Computed values

At the DFT-r2SCAN level, tetragonal MoPd14Cu (P4/mmm) shows a unscreened plasma energy of free electrons of 3.61 eV, a least unscreened plasma energy over polarisations of 2.92 eV, a lowest plasmon of 8.08 eV, a plasmonic quality −ε1/ε2 at 633 nm of 0.86, a sunlight absorbed by an opaque piece of 26 % and a daylight through a 10 nm film of 19 %.
According to DFT-r2SCAN, tetragonal Sc2IrAl (P4/mmm) has a unscreened plasma energy of free electrons of 4.56 eV, a least unscreened plasma energy over polarisations of 3.78 eV, a lowest plasmon of 14.41 eV, a sunlight absorbed by an opaque piece of 46 %, a daylight through a 10 nm film of 21 % and a width of hyperbolic range of 0.00 eV.
At the DFT-r2SCAN level, tetragonal CaAuGa5 (P4/mmm) shows a unscreened plasma energy of free electrons of 6.41 eV, a least unscreened plasma energy over polarisations of 5.63 eV, a lowest plasmon of 13.59 eV, a plasmonic quality −ε1/ε2 at 633 nm of 0.55, a sunlight absorbed by an opaque piece of 27 % and a daylight through a 10 nm film of 17 %.
At the DFT-r2SCAN level, tetragonal VMo2B2 (P4/mbm) shows a unscreened plasma energy of free electrons of 4.58 eV, a least unscreened plasma energy over polarisations of 3.42 eV, a sunlight absorbed by an opaque piece of 39 %, a daylight through a 10 nm film of 18 %, a width of hyperbolic range of 0.00 eV and a mean interband ε2 from 800 to 2500 nm of 45.